Calculated properties

β-Si3N4(0001) with 6.0 NH2 and 6.0 NH per nm², band of the symmetric N-H stretch of weakly hydrogen-bonded NH2 bonded to Si (3 modes per cell) at the reacting site before the step N-H* + SiPh(OMe)3 → N-SiPh(OMe)2* + MeOH, 1.5 nm² cell by r²SCAN+rVV10 (remark: such values missed their lab check in r2SCAN+rVV10) -> intensity-weighted harmonic frequency ΣI_iω_i/ΣI_i 3498 cm^-1, harmonic wavenumber after deuteration (H → D) 2529 cm^-1
clean NiSi(010) surface (indexed in Pnma with b as the shortest axis), O atom (bonded to C; one of 5 alike) of intact adsorbed Cr(CO)6, at a coverage of 0.89/nm² by r²SCAN ΔSCF on r²SCAN+rVV10 geometries (remark: its lab check passed, but had no case like this; the thin slab distorts; the surface is metastable, as it has a lower form; at best metastable, as a reacted form is lower) -> O 1s BE (vs. EF, one-point calibration to experiment) 532.80 eV
diamond-cubic germanium in Fd-3m, complex formed by bismuth on a lattice site and nitrogen on a lattice site, most favourable atomic arrangement for each defect charge by DD-r²SCAN -> defect relaxation volume for q = 0 -7.2 Å³, slope of the defect formation energy versus biaxial strain in the (001) plane (tensile positive) for charge state 0 43 meV/%, strain sensitivity of the defect formation energy under [110] uniaxial tensile stress, signed minimum over orientations (q = 0) -41 meV/%, strain derivative of the defect formation energy for uniaxial stress along [110] (tensile strain positive), charge state 0, maximum over defect orientations 83 meV/%
homogeneous gas reaction in which Ru(CH2CHCH2)2 oxidatively adds N2H4 to afford Ru(CH2CHCH2)2(NH2)2 by PW6B95-D3(BJ)//ωB97X-D3(BJ) (remark: the same calculation in ωB97M-V missed its lab check on transition metals' reaction enthalpies) -> H(products) − H(reactants) at 298 K -167.9 kJ mol⁻¹
zinc-blende gallium(III) arsenide, complex formed by magnesium at the gallium position and hydrogen in an interstitial position, charge 0, Cs symmetry, atom: the defect's H, with 1 As and 1 Mg as neighbours by r²SCAN (remark: the cell may be too small) -> Einstein wavenumber ν̃_E in the stiffest direction with the remaining atoms held fixed 2248 cm^-1, Einstein-oscillator wavenumber ν̃_E for one atom vibrating along its second-stiffest axis in an otherwise rigid lattice 593 cm^-1, lowest principal Einstein frequency of the atom with the rest of the lattice held fixed 350 cm^-1
MoH2Cp2 adsorbed on Si-terminated tetragonal MoSi2(112) precovered with 3.0 (Cp) per nm², surface cell area 1.65 nm² by optB88-vdW//rev-vdW-DF2 (remark: the same calculation in rev-vdW-DF2 missed its lab check on clean surfaces; the search may have missed a lower arrangement of the layer) -> Ead (negative = bound) -1.17 eV
monoclinic hafnia, iron in an interstitial position, total magnetic moment 3 μB for q = +1 and 2 μB for q = 0 by HSE06 -> donor level (+/0) above Ev 4.73 eV, donor ionization energy (+/0) 0.99 eV
Zr2Al2O7 in non-crystalline form, one Ar atom, lowest-energy interstitial site of one cell, centre 1.25 Å from the nearest pristine host atom, shortest contact with the host Ar···Al 2.37 Å, static configuration by r²SCAN+rVV10 (remark: a learned potential made the glass; bonds of the glass change) -> highest harmonic normal-mode frequency of the gas species with the glass network fixed 300 cm^-1, 2nd highest harmonic vibrational wavenumber of the guest in the rigid glass 250 cm^-1, 3rd highest harmonic normal-mode frequency of the gas species with the glass network fixed 170 cm^-1
the reaction SiH(CH3)3* → SiH(CH3)2* + CH3* on Mo(110) precovered with 7.1 CH3 per nm², 1.12 nm² cell by harmonic transition-state theory on r²SCAN+rVV10//rev-vdW-DF2 (remark: the same calculation in rev-vdW-DF2 missed its lab check on clean surfaces' barriers; the layer rearranges into a higher form than its reference, and a lower one may exist; only an estimate, as no saddle converged; may be too fast, as any rise to the separated fragments isn't counted) -> decadic logarithm of the forward rate coefficient in s⁻¹ at 200 °C -11.8, decadic logarithm of the forward rate coefficient in s⁻¹ at 300 °C -8.1, decadic logarithm of the forward rate coefficient in s⁻¹ at 400 °C -5.5, log₁₀ of the reaction probability per gas-surface collision at 300 °C, without blocking by the layer -20.7
substitutional Ni on Si sites at the (131) twin boundary of C54-TiSi2, substituting on the most open Si site, one solute atom per 0.73 nm², with a the shortest axis and c the longest by r²SCAN (remark: not checked against measurements) -> impurity segregation energy with respect to a substitutional lattice site in bulk TiSi2 (negative if bound) -1.24 eV
RuO4* → RuO3* + O* on a RuSi(110) slab (CsCl type, Ru/Si-terminated) with a preadsorbed O coverage of 12.3 nm⁻², surface cell area 0.97 nm² by r²SCAN+rVV10//rev-vdW-DF2 (remark: the same calculation in rev-vdW-DF2 missed its lab check on clean surfaces' barriers; the layer has a lower arrangement that the search missed; the barrier may be too high, as the path starts above the reactants' lowest state; the surface itself rearranges; the layer rearranges into a higher form than its reference, and a lower one may exist; the search may have missed a lower arrangement of the layer; may include a further rebuilding of the surface; an earlier saddle may be higher) -> ΔΔE_TS (covered − clean, each vs. gas phase) -0.40 eV
reaction cyclo[CH2CH2CH2CHCH]* → cyclo[CH2CH2CHCHCH]* + H* on Mo/N-terminated β-Mo2N(001) by rev-vdW-DF2 (remark: this method missed its lab check) -> forward activation barrier from the adsorbed reactant 0.26 eV, transition-state energy relative to the gas-phase reactant -1.40 eV
Co_6 cluster on α-cristobalite SiO2(101) (4.9 NH2/nm²), lowest-energy geometry found, no chemical reaction with the support by rev-vdW-DF2 (remark: the same calculation in r2SCAN+rVV10 missed its lab check; may include a change of the surface itself; a cluster changed between flat and heaped in this method; the surface is metastable, as it has a lower form; the flat form isn't level) -> energy gain per atom on clustering of isolated adatoms (positive if clustering is favorable) 1.25 eV, detachment energy of one atom to an isolated adatom 2.53 eV, formation energy per atom relative to the bulk metal 2.09 eV, Eb = (E_slab + n E_atom − E_cluster/slab)/n 3.08 eV, fragmentation energy into adsorbed clusters of 3 and 3 atoms 3.88 eV
gaseous BCl2(hfac), name: dichloro(hexafluoroacetylacetonato)borane by G0W0@ωB97X-D3(BJ)//ωB97X-D3(BJ) -> ionization energy of occupied level 1, counted from the highest, degenerate levels grouped 11.1 eV, ionization energy of occupied level 2, counted from the highest, degenerate levels grouped 11.3 eV, ionization energy of occupied level 3, counted from the highest, degenerate levels grouped 11.5 eV, ionization energy of occupied level 4, counted from the highest, degenerate levels grouped 12.0 eV, ionization energy of occupied level 5, counted from the highest, degenerate levels grouped 13.2 eV, ionization energy of occupied level 6, counted from the highest, degenerate levels grouped 13.8 eV
the reaction Al(CH2CHCH2)(C2H5)* → Al(C2H5)* + CH2CHCH2* on Al-terminated Ni2Al3(10-11) by harmonic transition-state theory on rev-vdW-DF2 (remark: this method missed its lab check on barriers; the saddle has no imaginary mode on a rigid slab) -> decadic logarithm of the forward rate coefficient in s⁻¹ at 200 °C 12.1, decadic logarithm of the forward rate coefficient in s⁻¹ at 300 °C 12.2, decadic logarithm of the forward rate coefficient in s⁻¹ at 400 °C 12.3, base-10 logarithm of the per-site reverse rate constant in s⁻¹ at 300 °C and unit coverages 7.4
magnesia in Fm-3m, complex formed by nitrogen at the oxygen position and an oxygen vacancy, charge 0, spin 1/2, about C2v symmetry, nucleus: O with 6 Mg at 2.09 to 2.13 Å, 2.09 Å from the atom with the most spin, mean of 4 alike by HSE06 -> p-orbital spin population in the atom's PAW sphere 0.014 electrons
amorphous multicomponent oxide with In, Ga and Zn cations in a mole ratio of 1:1:2, hydroxyl's H at interstitial H (charge +1) by LAK on r²SCAN geometries (remark: such values missed their lab check, which had only other elements; a learned potential made the glass; some sites include a lasting rearrangement of the glass) -> ²H C_Q magnitude (mean of 34 sites) 0.236 MHz, unsigned quadrupolar coupling C_Q of the ²H nucleus, lowest value among 34 sites 0.143 MHz, max. absolute ²H QCC (C_Q, 34 sites) 0.308 MHz, standard deviation (1σ) of the magnitude of the ²H quadrupolar coupling constant C_Q over 34 sites 0.049 MHz, unsigned quadrupolar coupling C_Q of the ²H nucleus, average of the 7 sites where its oxygen atom has bonds to 2 In and 1 Zn 0.247 MHz
InGaZnO4 in P2/m, Al on Ga's site next to Li on Zn's site, with its cations ordered, net spin 2 μB at charge +1 and 1 μB at charge 0 by HSE06 (remark: the pair isn't bound at some charges; the carrier changes its orbital on the way; such barriers missed their lab check, and real ones can be far lower) -> classical hole trapping barrier from configuration-coordinate potential energy curves, defect charge 0 before capture 0.11 eV
amorphous In-Ga-Zn oxide (In:Ga:Zn = 10:1:1), In atom (with a share of the trapped electrons; neighbours O at 2.07, 2.09 and 2.20 Å; nearest metal In at 2.86 Å; 1.93 Å from the defect) at an O vacancy (charge 0; the missing O was bonded to 4 In; nearest metals In at 1.5 Å, In at 1.9 Å, In at 2.4 Å, In at 2.6 Å and In at 3.7 Å) by HSE06 ΔSCF on r²SCAN geometries (remark: not checked against measurements; a learned potential made the glass; includes a lasting rearrangement of the glass) -> In 3d binding energy relative to the average for indium in the defect-free film -0.09 eV
near-interface O vacancy in a-SiO2/β-Ga2O3(-201), 6.1 Å into the β-Ga2O3 from interface 1, total charge 0, reaction: the O vacancy + H2 → 2 H on its cations by r²SCAN+rVV10 (remark: one path at one site in one model; the H2 is bound to the site; not checked against measurements) -> transition-state energy relative to the isolated neutral site and gas-phase H2 2.15 eV, FS energy referenced to the separated reactants, neutral site and gas-phase H2 0.53 eV
amorphous In-Zn mixed oxide with a molar In-to-Zn ratio of 2:1, O atom (bonded to 2 In and 1 Zn at 1.86 to 2.10 Å), no defects, quench #6 by LAK on r²SCAN geometries (remark: such values missed their lab check; a learned potential made the glass) -> ¹⁷O quadrupole coupling C_Q (eQV_zz/h) 4.09 MHz
gaseous Y(NH2)(OEt), name: amido(ethoxo)yttrium by ωB97M-V//ωB97X-D3(BJ) (remark: not checked against measurements) -> adiabatic IP 5.36 eV
ZrSiO4 in I41/amd, P on Si's site, net spin 1 μB at charge -2 and 0 μB at charge -3, in a metastable form at charge -2 by HSE06 (remark: it has rearranged away from the named sites; one charge is never the lowest (negative U); such barriers missed their lab check, and real ones can be far lower) -> classical electron-capture energy barrier from the crossing of the configuration-coordinate curves, initial charge -2 0.00 eV, Marcus-theory energy barrier to electron capture, initial charge -2 0.00 eV, Marcus barrier for hole capture in charge state -3 1.97 eV
bare Cu(100) following sulfur adsorption, 7.9 × 10¹⁴ cm⁻² S added, reaction H2S(g) → S(surface) + H2(g), 1.01 nm² surface cell by rev-vdW-DF2//r²SCAN+rVV10 (remark: r2SCAN+rVV10 missed its lab check) -> mean reaction energy between zero coverage and this coverage -1.22 eV
adsorbed-state dissociation Al(N(CH3)2)Cl2* → AlCl2* + N(CH3)2* on RuAl(110) terminated by both Al and Ru by r²SCAN+rVV10//rev-vdW-DF2 (remark: this method puts whole depositions too far uphill; the slab's lower magnetic state isn't used) -> reaction energy for separately adsorbed reactants and products 0.65 eV
C substituting for Si at the coincidence interface of Pnma NiSi(010) with Ta-terminated WC-type TaN(0001), solute coverage 1 atom per 1.42 nm², 5:19 coincidence cell, 7.4° rotation, TaN strained 3.5% and -3% by RPBE (remark: the same calculation in r2SCAN missed its lab check; an idealized interface, with no sites tried inside the TaN; the conductor would break within itself first) -> free-surface minus interface segregation energy per solute atom (Rice-Wang, negative = embrittling), with the solute on the NiSi fracture surface 0.43 eV
surface reaction HCOOH(ads) → CHOH(ads) + O(ads) on Cp-covered Ru(0001) (1.3 Cp nm⁻²), surface cell area 1.59 nm² by harmonic transition-state theory on rev-vdW-DF2 (remark: this method missed its lab check on clean surfaces' barriers; any barrier to entering the layer is left out) -> log₁₀ of the reaction probability per gas-surface collision at 300 °C, without blocking by the layer -4.2
2H-aluminum nitride, tungsten at the aluminum position, total magnetic moment 0 μB for q = +3 and 1 μB for q = +2 by r²SCAN (remark: such energies were too low in their lab check) -> vertical luminescence energy for conduction-band electron capture, initial defect charge +3 2.97 eV, vertical optical ionization energy, electron to the conduction band, initial charge state +2 4.49 eV, vertical emission energy for radiative hole capture at charge state +2 0.41 eV, E_abs for hole photoemission to the valence band from q = +3 (vertical) 1.94 eV
amorphous In-Ga-Zn oxide (In:Ga:Zn = 3:2:1), In atom (bonded to 6 O at 2.10 to 2.32 Å), defect-free, quenched sample 8 by LAK on r²SCAN geometries (remark: such values missed their lab check, which had only other elements; a learned potential made the glass) -> ¹¹⁵In quadrupolar coupling constant C_Q -159 MHz
silicon-I, complex formed by platinum on a lattice site and fluorine in an interstitial position, spin magnetic moments of 0 and 1 μB in charge states +1 and 0, respectively, metastable in charge state 0 by HSE06 (remark: it has rearranged away from the named sites; such energies were too low in their lab check) -> vertical luminescence energy for conduction-band electron capture, initial defect charge +1 0.20 eV, vertical optical ionization energy, electron to the conduction band, initial charge state 0 0.36 eV, vertical emission energy for radiative hole capture at charge state 0 0.78 eV, E_abs for hole photoemission to the valence band from q = +1 (vertical) 0.94 eV
hexagonal lanthana, complex formed by aluminum at the lanthanum position and aluminum at the lanthanum position, charge 0, Ci but nearly C2h symmetry, local vibrational mode: the 7th highest of 7 by r²SCAN (remark: may lie within the host's longitudinal optical band) -> proportion of the vibrational mode's kinetic energy carried by an O neighbour 1.81 Å away from the Al of the defect (greater share of 2 such neighbours) 0.17, fractional contribution to the mode's kinetic energy from the smaller contributor of 2 oxygen atoms 1.81 Å from the defect's aluminum 0.17, mode kinetic energy fraction on one of the two defect Al atoms 0.17, fraction of the mode's kinetic energy on the other of the two defect Al atoms 0.17
product complex of the gas-phase protolysis Al(CH3CH(CH3)O)(CH3)2 + CH3C(O)OH → Al(CH3C(O)O)(CH3)2 + CH3CH(CH3)OH, total electron spin 0 by ωB97X-D3(BJ) -> entropy minus the summed entropies of the isolated reactants, all at 1 bar and 298 K -200.7 J/(mol K), Hirshfeld charge of the first reactant fragment 0.08 e